Computed values

1. orthorhombic Pt5Al3 (Pbam, orthorhombic), +2.4% (001) biaxial strain: PBEsol largest Pt–ligand distance in the first coordination shell 3.354 Å, strain along the (001) plane normal -2.732 %